Computed values

vdW-DF-cx predicts that a (100)-oriented Mg2Pd3Zn4 surface [C2/m] (8.3 Å thin film) (remark: doubtful: it includes the strain energy of another functional's geometry) has a surface energy of 1.76 J/m2.

r2SCAN gives a (110)-oriented Sc3AuGa2 surface [P4/mmm] (4.8 Å thin film) a surface energy of 1.25 J/m2.

HSE06 predicts that the (110) surface of Pd4In3Al [P4/mmm] (8.9 Å film) (remark: doubtful: it includes the strain energy of another functional's geometry) has a surface energy of 0.97 J/m2.

PBEsol gives a (100)-oriented Sc2FeAl4Ge2 surface [I4/mmm] (6.0 Å thin film) a surface energy of 1.61 J/m2.

HSEsol predicts that a (110)-oriented Ta3Ni2 surface [I4/mmm] (6.7 Å thin film) (remark: doubtful: it includes the strain energy of another functional's geometry) has a surface energy of 2.91 J/m2.

PBEsol gives a (11-20)-oriented Y4RuCu2Zn surface [R-3m] (12.2 Å thin film) a surface energy of 1.21 J/m2.

r²SCAN+SOC gives a (001)-oriented Y2Pt2In3 surface [C2/m] (13.6 Å thin film) a surface energy of 1.07 J/m2.

HSE06 predicts that a (100)-oriented K3NiO2 surface [P4_2/mnm] (12.0 Å thin film) (remark: doubtful: it includes the strain energy of another functional's geometry) has a surface energy of 0.56 J/m2.

MACE-MPA-0 (machine-learned potential) predicts that the (100) surface of SmScGe [I4/mmm] (8.6 Å film) has a surface energy of 1.04 J/m2.

r²SCAN+rVV10 gives a (100)-oriented YNiP2 surface [I-4m2] (7.5 Å thin film) a surface energy of 1.92 J/m2.

PBEsol predicts that a (110)-oriented WMoAl2 surface [P4mm] (6.8 Å thin film) has a surface energy of 2.11 J/m2.

LDA gives a (100)-oriented Ba2Sr2P2O surface [I4/mmm] (12.1 Å thin film) a surface energy of 0.89 J/m2.

r²SCAN+SOC predicts that a (001)-oriented Pd4Au surface [Immm] (20.8 Å thin film) (remark: doubtful: it includes the strain energy of another functional's geometry) has a surface energy of 1.87 J/m2.

r2SCAN predicts that a (110)-oriented RhPdZnGa surface [P4mm] (12.9 Å thin film) has a surface energy of 1.36 J/m2.

r²SCAN+SOC predicts that a (010)-oriented Ba4SbBr5 surface [C2/m] (9.8 Å thin film) (remark: doubtful: it includes the strain energy of another functional's geometry) has a surface energy of 0.36 J/m2.

SCAN+rVV10 gives a (001)-oriented tetragonal yttrium orthoniobate surface (8.2 Å thin film) (remark: doubtful: it includes the strain energy of another functional's geometry) a surface energy of 1.18 J/m2.

r²SCAN+D3(BJ) gives a (10-10)-oriented Y2SiSe surface [R-3m] (3.5 Å thin film) a surface energy of 1.51 J/m2.

PBEsol predicts that the (100) surface of V5Mo [Cmmm] (4.2 Å film) has a surface energy of 2.81 J/m2.

HSE06 predicts that a (010)-oriented Ga3NAsSb surface [Cm] (5.7 Å thin film) (remark: doubtful: it includes the strain energy of another functional's geometry) has a surface energy of 0.50 J/m2.

r²SCAN+SOC gives a (110)-oriented La4CuZn surface [P4/mmm] (10.5 Å thin film) (remark: doubtful: it includes the strain energy of another functional's geometry) a surface energy of 0.78 J/m2.

HSE06 gives a (001)-oriented ScAu4 surface [I4/m] (8.1 Å thin film) (remark: doubtful: it includes the strain energy of another functional's geometry) a surface energy of 1.44 J/m2.

r²SCAN+rVV10 gives a (10-10)-oriented Y4Zn3Sn surface [R-3m] (7.3 Å thin film) a surface energy of 1.36 J/m2.

SevenNet-l3i5 (machine-learned potential) predicts that a (010)-oriented In2AlF6 surface [C2/m] (7.2 Å thin film) has a surface energy of 0.12 J/m2.

HSE06 predicts that a (10-10)-oriented ScMnGe surface [P-62m] (5.6 Å thin film) (remark: doubtful: it includes the strain energy of another functional's geometry) has a surface energy of 1.59 J/m2.